{"compound": "OH-terminated amorphous SiO2 (4.1 OH nm⁻²)", "system": "surface O atom (bonded to H and Si; donating an H bond to O; level with the surface's top heavy atom; one of 2 alike)", "method": "r²SCAN ΔSCF on r²SCAN+rVV10 geometries", "remark": "its lab check passed, but had no case like this; one small patch, and a learned potential made the glass; the surface is metastable, as it has a lower form", "core-level O 1s binding energy (from the vacuum level, calibrated to one measured line) [eV]": 537.80, "core-level O 1s binding-energy shift (relative to the substrate's own line) [eV]": -0.41, "initial-state part of the O 1s shift (relative to the substrate's own line) [eV]": -1.01, "final-state (screening) part of the O 1s shift (relative to the substrate's own line) [eV]": 0.60}